First-principles data

- CaNiAs (I4₁md): r²SCAN net magnetization 0.00 μB per atom
- (01-12) MgZr(BO₃)₂ surface (R-3): r²SCAN r2SCAN-calculated energy of nondissociative adsorption of H₂ -0.09 eV
- Mg₂ZrCu (P4/nmm): r²SCAN net magnetization 0.00 μB per atom
- La₂Ag₂Zn₁₅ (R-3m): r²SCAN ΔEf -0.28 eV per atom
- (010) Rb₂LiVO₄ surface (Cmc2₁): r²SCAN γ_surf 0.21 J/m2
- ErPdPb (P-62m), interstitial H: r²SCAN (remark: 4f moments left out) E_bind (single H interstitial) 0.55 eV, ΔV on adding one H atom 1.8 Å^3, net cell magnetic moment change ΔM for one added H atom 0.00 μ_B
- BiSc₆S₃ (P2₁/m): r²SCAN bulk modulus B0 80 GPa
- Ba₂CdTe₃ (Pnma): HSE06 calculated smallest direct band-gap energy Eg,dir 2.20 eV, calculated Eg^SOC 1.94 eV